Simulation summary

PBE predicts that cinnabar mercury(II) telluride (remark: doubtful) has an electron effective mass of 0.48 mₑ. Experiment gives HgTe (phase not stated) an electron mass of 0.03 m_e (weighted average over directions).